Compound & Space group & Case & experiment & Method & Remark & Energy of formation [eV/atom] \\
\hline
hexagonal NbB$_{2}$ & - & - & formation enthalpy -251 kJ/mol (298 K) & RPA@r2SCAN & - & -0.7 \\
HfVSe2S2 & P-3m1 & 2 + 2 superlattice & - & rMS-RPBEl & doubtful: it includes the strain energy of another functional's geometry & -0.9 \\